Simulation summary

[r²SCAN] Na3FeS3 (P21/c): maximum phonon wavenumber = 396 1/cm, highest LO phonon frequency at Γ = 395 1/cm, mean phonon frequency = 182 1/cm, Debye temperature from the first moment of the phonon density of states = 350 K, largest gap in the vibrational density of states (VDOS) = 44 1/cm, zero-point energy = 33.9 meV atom⁻¹
[r²SCAN+rVV10] AgIn5S8 (silver indium sulfide) (P-42m): maximum phonon wavenumber = 367 1/cm, highest LO phonon frequency at Γ = 358 1/cm, mean phonon frequency = 189 1/cm, Debye temperature from the first moment of the phonon density of states = 363 K, largest gap in the vibrational density of states (VDOS) = 34 1/cm, zero-point energy = 35.2 meV atom⁻¹
[r²SCAN+U] Fe2V2O7 (C2/m): maximum phonon wavenumber = 974 1/cm, highest LO phonon frequency at Γ = 974 1/cm, mean phonon frequency = 366 1/cm, Debye temperature from the first moment of the phonon density of states = 702 K, largest gap in the vibrational density of states (VDOS) = 127 1/cm, zero-point energy = 68.1 meV atom⁻¹
[r²SCAN+rVV10] CaY2Te4 (P2/m): maximum phonon wavenumber = 220 1/cm, highest LO phonon frequency at Γ = 220 1/cm, mean phonon frequency = 116 1/cm, Debye temperature from the first moment of the phonon density of states = 223 K, largest gap in the vibrational density of states (VDOS) = 0 1/cm, zero-point energy = 21.6 meV atom⁻¹
[r²SCAN] lanthanum oxysulphide (La2O2S) (P63/mmc): maximum phonon wavenumber = 517 1/cm, mean phonon frequency = 234 1/cm, Debye temperature from the first moment of the phonon density of states = 449 K, largest gap in the vibrational density of states (VDOS) = 0 1/cm, zero-point energy = 43.6 meV atom⁻¹, cv at 298 K = 0.322 J/g·K
[r²SCAN] AcTiAsO2 (Cmcm) (remark: may be too low, without LO-TO splitting): maximum phonon wavenumber = 661 1/cm
[r²SCAN] Dy2OS2 (Pnma): maximum phonon wavenumber = 539 1/cm, highest LO phonon frequency at Γ = 539 1/cm, mean phonon frequency = 228 1/cm, Debye temperature from the first moment of the phonon density of states = 437 K, largest gap in the vibrational density of states (VDOS) = 43 1/cm, zero-point energy = 42.4 meV atom⁻¹
[r²SCAN] wurtz-stannite Cu2HgSiSe4: maximum phonon wavenumber = 418 1/cm, highest LO phonon frequency at Γ = 417 1/cm, mean phonon frequency = 158 1/cm, Debye temperature from the first moment of the phonon density of states = 303 K, largest gap in the vibrational density of states (VDOS) = 163 1/cm, zero-point energy = 29.4 meV atom⁻¹
[r²SCAN] Ca5In2P6 (calcium indium phosphide) (Pbam): maximum phonon wavenumber = 401 1/cm, mean phonon frequency = 193 1/cm, Debye temperature from the first moment of the phonon density of states = 370 K, largest gap in the vibrational density of states (VDOS) = 52 1/cm, zero-point energy = 35.9 meV atom⁻¹, cv at 298 K = 0.485 J/g·K
[r²SCAN] SrLa2O4 (Fd-3m): maximum phonon wavenumber = 502 1/cm, highest LO phonon frequency at Γ = 502 1/cm, mean phonon frequency = 240 1/cm, Debye temperature from the first moment of the phonon density of states = 460 K, largest gap in the vibrational density of states (VDOS) = 55 1/cm, zero-point energy = 44.6 meV atom⁻¹
[r²SCAN] Ga8As7N (F-43m) (remark: may be too low, without LO-TO splitting): maximum phonon wavenumber = 433 1/cm
[r²SCAN] half-Heusler LiAlSi: maximum phonon wavenumber = 428 1/cm, highest LO phonon frequency at Γ = 420 1/cm, mean phonon frequency = 296 1/cm, Debye temperature from the first moment of the phonon density of states = 568 K, largest gap in the vibrational density of states (VDOS) = 21 1/cm, zero-point energy = 55.0 meV atom⁻¹
[r²SCAN] YCoSi2 (yttrium cobalt silicide) (Cmcm): maximum phonon wavenumber = 430 1/cm, mean phonon frequency = 233 1/cm, Debye temperature from the first moment of the phonon density of states = 446 K, largest gap in the vibrational density of states (VDOS) = 0 1/cm, zero-point energy = 43.3 meV atom⁻¹, cv at 298 K = 0.435 J/g·K
[r²SCAN+rVV10] BaCaMgSbP (Cmc21): maximum phonon wavenumber = 332 1/cm, highest LO phonon frequency at Γ = 332 1/cm, mean phonon frequency = 159 1/cm, Debye temperature from the first moment of the phonon density of states = 306 K, largest gap in the vibrational density of states (VDOS) = 0 1/cm, zero-point energy = 29.6 meV atom⁻¹
[r²SCAN+rVV10] Mn2GeSe4 (I-42m): maximum phonon wavenumber = 289 1/cm, highest LO phonon frequency at Γ = 289 1/cm, mean phonon frequency = 157 1/cm, Debye temperature from the first moment of the phonon density of states = 301 K, largest gap in the vibrational density of states (VDOS) = 11 1/cm, zero-point energy = 29.2 meV atom⁻¹
[r²SCAN] Sr2InHfO6 (P21/c) (remark: may be too low, without LO-TO splitting): maximum phonon wavenumber = 731 1/cm
[r²SCAN+rVV10] caesium magnesium bromide (CsMgBr3) (P63/mmc): maximum phonon wavenumber = 336 1/cm, mean phonon frequency = 114 1/cm, Debye temperature from the first moment of the phonon density of states = 219 K, largest gap in the vibrational density of states (VDOS) = 28 1/cm, zero-point energy = 21.2 meV atom⁻¹, cv at 298 K = 0.303 J/g·K
[r²SCAN+rVV10] ordered In0.5Al0.5Te (I4/mcm) (remark: has imaginary modes; may be too low, without LO-TO splitting): maximum phonon wavenumber = 347 1/cm
[r²SCAN] Cu2ScAlO4 (copper scandium aluminum oxide) (P-3m1): maximum phonon wavenumber = 807 1/cm, highest LO phonon frequency at Γ = 807 1/cm, mean phonon frequency = 366 1/cm, Debye temperature from the first moment of the phonon density of states = 701 K, largest gap in the vibrational density of states (VDOS) = 26 1/cm, zero-point energy = 68.0 meV atom⁻¹
[r²SCAN] tristrontium dinitride (Sr3N2) (R-3) (remark: may be too low, without LO-TO splitting): maximum phonon wavenumber = 431 1/cm
[r²SCAN+rVV10] SnHPO3 (Cc): maximum phonon wavenumber = 2455 1/cm, highest LO phonon frequency at Γ = 2455 1/cm, mean phonon frequency = 593 1/cm, Debye temperature from the first moment of the phonon density of states = 1137 K, largest gap in the vibrational density of states (VDOS) = 1294 1/cm, zero-point energy = 110.3 meV atom⁻¹
[r²SCAN+U] MnIn2TiO6 (manganese indium titanium oxide) (R3): maximum phonon wavenumber = 684 1/cm, highest LO phonon frequency at Γ = 673 1/cm, mean phonon frequency = 337 1/cm, Debye temperature from the first moment of the phonon density of states = 646 K, largest gap in the vibrational density of states (VDOS) = 9 1/cm, zero-point energy = 62.6 meV atom⁻¹
[r²SCAN+rVV10] Ba2InBiO (barium indium bismuth oxide) (P21/m): maximum phonon wavenumber = 426 1/cm, highest LO phonon frequency at Γ = 426 1/cm, mean phonon frequency = 128 1/cm, Debye temperature from the first moment of the phonon density of states = 246 K, largest gap in the vibrational density of states (VDOS) = 77 1/cm, zero-point energy = 23.9 meV atom⁻¹
[r²SCAN] wurtzite-derived Zn3WN4: maximum phonon wavenumber = 894 1/cm, highest LO phonon frequency at Γ = 890 1/cm, mean phonon frequency = 367 1/cm, Debye temperature from the first moment of the phonon density of states = 705 K, largest gap in the vibrational density of states (VDOS) = 165 1/cm, zero-point energy = 68.3 meV atom⁻¹